Calculated properties

an N vacancy near the interface of Si3N4 on the polar faces of Al0.25Ga0.75N, 1.4 Å into the amorphous Si3N4 from interface 2, the N face, (000-1), of Al0.25Ga0.75N against Si3N4, total charge +1, reaction: the N vacancy + H2 → 2 H on its cations | HISS (remark: one path at one site in one model; the bonds that change differ from those named; not checked against measurements) | reverse reaction barrier: 1.39 eV
•Ga≡As3 defect near the Al2O3/In0.5Ga0.5As(110) interface, 1.2 Å into the In0.5Ga0.5As from interface 1, the upper (110) face of In0.5Ga0.5As against Al2O3, total charge 0, reaction: Ga-H + H2O → Ga-OH + H2 | DFT-r2SCAN (remark: one path at one site in one model; the products have a lower arrangement; not checked against measurements) | reverse reaction barrier: 0.85 eV | ΔE_rxn: -0.04 eV
pristine monoclinic HfO2(-111), etch step *OH + *OH → *O + H2O(g) (H2O forming from OH and a neighbouring OH; once the site has reacted with 2 HF), lateral cell area of 1.31 nm² | r²SCAN+rVV10 (remark: not checked against measurements; a higher saddle may lie on the way; the initial surface may have a lower form; the reference surface relaxed to a lower form; the saddle covers only a later part of the step; the saddle covers only part of the step) | energy barrier of the back reaction from the adsorbed products: 0.53 eV
Ge dangling bond with two Ge and one O back bonds near the Ge(001)/GeO2 interface, 0.9 Å into the Ge from interface 1, total charge 0, reaction: Ge• + HF → Ge-F + H | LC-ωPBE (remark: one path at one site in one model; a route with other bond changes is lower; the path isn't fully converged; the climb out of an intermediate well exceeds this barrier; more than one step, with one saddle converged; the path dips below its end; not checked against measurements) | reverse reaction barrier: 0.31 eV
amorphous SiO2 with an areal OH density of 4.1 groups/nm², reaction O-SiMe2(NMe2)* + H2O → O-SiMe2(OH)* + HNMe2 (co-reactant's ligand exchange; following O-H* + SiMe2(NMe2)2 → O-SiMe2(NMe2)* + HNMe2; the grafted Si is bonded to one O of the surface), 1.45 nm² slab cell | ωB97M-V//r²SCAN+rVV10 with a CCSD(T) cluster correction (remark: r2SCAN+rVV10 missed its lab check on barriers; a higher saddle may lie on the way; one patch of a glass that a learned potential made; the saddle covers only a later part of the step; the saddle covers only part of the step) | back-reaction barrier (largest minimum-to-saddle climb): 0.95 eV
bare zinc-blende ZnS(110), etch step *ZnF + HF(g) → *ZnF-F + H (on 1 S) (HF splitting its H-F bond; once the site has reacted with 1 HF), lateral cell area of 1.22 nm² | HSE06-D3(BJ)//r²SCAN+rVV10 (remark: not checked against measurements; a barrierless path may exist; a higher saddle may lie on the way; the saddle covers only a later part of the step; the saddle covers only part of the step) | activation energy of the reverse reaction: 0.20 eV
hydroxylated monoclinic ZrO2(-111), with 2.3 terminal OH, 2.3 bridging OH and 2.3 H2O per nm², etch step *Zr + *OH + HF(g) + HF(g) → *Zr-F + HF(g) + H2O(g) (HF turning OH into H2O, with a second HF as the proton's relay), 1.33 nm² cell | r²SCAN+rVV10 (remark: not checked against measurements; a higher saddle may lie on the way; a lower path may exist; the product is barely a minimum; the saddle covers only a later part of the step; the saddle covers only part of the step) | energy barrier for the back reaction from the adsorbed product complex: 0.03 eV
near-interfacial oxygen vacancy in the HfSiO4/Si(001) system, 2.7 Å into the amorphous HfSiO4 from interface 1, the upper (001) face of Si against HfSiO4, total charge 0, reaction: the O vacancy + H2 → 2 H on its cations | DFT-r2SCAN (remark: one path at one site in one model; the end differs between HSE06 and r2SCAN; not checked against measurements) | reverse reaction barrier: 1.12 eV | ΔE_rxn: -0.49 eV
hydroxylated tetragonal SrTiO3(001), SrO-ended, with 3.3 OH that bridge two Sr and 3.3 lattice OH per nm², etch step *Ti + *OH + HF(g) + NH3(g) → *Ti-F + H2O(g) + NH3(g) (HF turning OH into H2O, with NH3 as the proton's relay, with its F going to Ti), 1.21 nm² cell | rev-vdW-DF2//r²SCAN+rVV10 (remark: not checked against measurements; a higher saddle may lie on the way; the saddle covers only a later part of the step; the saddle covers only part of the step; the surface is metastable, as it has a lower form) | energy barrier of the back reaction from the adsorbed products: 0.08 eV
near-interfacial oxygen vacancy in the Si4O5N2/Si(001) system, 4.7 Å into the amorphous Si4O5N2 from interface 1, total charge 0, reaction: among the atoms of Si-Si + HF, a step that breaks F-H and forms Si-H and Si-F | HISS (remark: one path at one site in one model; a more direct path may be much lower; the products have a lower arrangement; not checked against measurements) | reverse reaction barrier: 4.53 eV
diamond(001)-2×1 with H on all other surface sites, reaction BH2* → BH* + H* (decomposition of an adsorbed fragment; the group's H moves to a surface C atom that is bonded to its site) at the two atoms of one dimer (C-BH2 and bare C), 1.01 nm² slab cell | RPBE//r²SCAN+rVV10 (remark: r2SCAN+rVV10 missed its lab check on barriers; other bonds change too; the surface rearranged as it relaxed) | activation energy of the reverse reaction: 0.71 eV
O vacancy near the interface of amorphous Al2O3 on single-layer MoS2, 6.2 Å into the amorphous Al2O3 from interface 1, total charge 0, reaction: the O vacancy + H2 → 2 H on its cations | r²SCAN+rVV10 (remark: one path at one site in one model; may include a change elsewhere in the stack; the H2 is bound to the site; more than one step, with one saddle converged; not checked against measurements) | reverse reaction barrier: 2.90 eV
near-interface Si dangling bond with two Si and one Ge back-bonds at SiO2 on Si-strained Si0.75Ge0.25(110), 0.8 Å into the Si0.75Ge0.25 from interface 2, total charge +1, reaction: Si-H + H in a bond of the channel → bare Si + H2 | DFT-r2SCAN (remark: one path at one site in one model; the same calculation in HSE06 missed its lab check) | reverse reaction barrier: 0.61 eV
amorphous Si2N2O terminated with 1.7 NH2, 3.4 OH and 3.4 NH groups per nm², etch step (*NH)2(*O)Si(OH) + HCl(g) → (*NH)2SiCl(OH) + *OH (HCl breaking the Si-O back bond), cleavage of the 1.66 Å bond of the Si initially coordinated by O at 1.62 and 1.66 Å and N at 1.70 and 1.73 Å, cell area 1.18 nm² | HSE06-D3(BJ)//r²SCAN+rVV10 (remark: r2SCAN+rVV10 missed its lab check on barriers; a higher saddle may lie on the way; its edge-sharing tetrahedra may be unusually reactive; one patch of a glass that a learned potential made; one site of one small amorphous model; the saddle covers only a later part of the step; the saddle covers only part of the step; the surface is metastable, as it has a lower form) | reverse barrier height: 1.03 eV
bare 4H-SiC(11-20), etch step CCl4(g) → CCl3 (on 1 Si) + Cl (on 1 Si), where the CCl3 is held only through its Cl, with no bond from its C to the surface (CCl4 breaking its C-Cl bond), 1.07 nm² cell | r²SCAN+rVV10 (remark: not checked against measurements; a far lower form of the product probably exists) | activation energy of the reverse reaction: 0.37 eV
bare GaN(11-20), reaction Mg(C5H5)2(g) → MgC5H5* + C5H5* (dissociative adsorption; MgC5H5 goes to the Ga atom and C5H5 to the N atom) at two top atoms that face each other across a trough (bare Ga and bare N), 1.14 nm² slab cell | r²SCAN+rVV10 (remark: this method missed its lab check on barriers; a higher saddle may lie on the way; a lower path may exist; crowded by its periodic images; one fragment hasn't reached its own site; the saddle covers only a later part of the step; the saddle covers only part of the step) | activation energy of the reverse reaction: 1.59 eV
silicon dangling bond with two O back-bonds and one Si back-bond near the SiO2/Si(001) interface (model no. 2), 0.9 Å into the amorphous SiO2 from interface 1, total charge 0, reaction: Si-H → bare Si + H in a nearby bond | DFT-HSE06 (remark: one path at one site in one model; the climb out of an intermediate well exceeds this barrier; more than one step, with one saddle converged; this method missed its lab check) | reverse reaction barrier: 0.40 eV
β-Si3N4(0001) surface with 6.0 OH groups and 6.0 NH groups per nm², etch step (*N)2(*NH)Si(OH) + HF(g) + NH3(g) → (*N)2SiF(OH)···*NH2 + NH3(g) (HF adding across the Si-N back bond (to *NH), with NH3 as the proton's relay), periodic slab with a lateral area of 1.50 nm² | HSE06-D3(BJ)//r²SCAN+rVV10 (remark: r2SCAN+rVV10 missed its lab check on barriers; a higher saddle may lie on the way; a lower path may exist; the saddle covers only a later part of the step; the saddle covers only part of the step; the surface is metastable, as it has a lower form) | reverse barrier from an intermediate: 0.87 eV
(111)-oriented germanium in which every top surface atom carries one H atom, etch step (*Ge)GeH3 + *Ge-H → *Ge + *Ge + GeH4(g) (GeH4 leaving, with a neighbour's H; once the site has reacted with 2 H2), periodic slab with a lateral area of 1.25 nm² | HSE06-D3(BJ)//r²SCAN+rVV10 (remark: r2SCAN+rVV10 missed its lab check on barriers; may include the relief of strain in an etched pit) | energy barrier for the back reaction from the adsorbed product complex: 0.41 eV
(2×1)-reconstructed Si(100) surface with each dimer atom capped by a single F, etch step (*Si)2SiF2 + Cl2(g) → (*Si)SiClF2 + *SiCl (Cl2 breaking the Si-Si back bond; once the site has reacted with 1 F2), periodic slab with a lateral area of 1.18 nm² | HSE06-D3(BJ)//r²SCAN+rVV10 (remark: r2SCAN+rVV10 missed its lab check on barriers; a lower path may exist; for an etchant aimed at that atom, though a free one may go elsewhere; the molecule's second half may instead land elsewhere or escape) | reverse barrier height: 3.10 eV
an O vacancy near the interface of amorphous HfO2 on amorphous SiO2 (model 2), 1.2 Å into the amorphous SiO2 from interface 1, total charge 0, reaction: Si-Si + HF → Si-F + H-Si | RPBE (remark: one path at one site in one model; an end point may not be fully relaxed; may include a change elsewhere in the stack; the products have a lower arrangement; not checked against measurements) | reverse reaction barrier: 1.63 eV
an O vacancy near the interface of SiO2 on Si0.5Ge0.5(001) strained to Si, 2.0 Å into the amorphous SiO2 from interface 1, total charge 0, reaction: Si-Si + HF → Si-F + H-Si | DFT-HSE06 (remark: one path at one site in one model; an end point may not be fully relaxed; more than one step, with one saddle converged; the path dips below its end; the products have a lower arrangement; not checked against measurements) | reverse reaction barrier: 1.69 eV
near-interface Si dangling bond with three Si back-bonds at Al2O3/Si(001), 0.9 Å into the Si from interface 1, the upper (001) face of Si against Al2O3, total charge 0, reaction: Si-H + NH3 → Si-NH2 + H2 | DFT-HSE06 (remark: one path at one site in one model; an end point may not be fully relaxed; more than one step, with one saddle converged; not checked against measurements) | reverse reaction barrier: 1.53 eV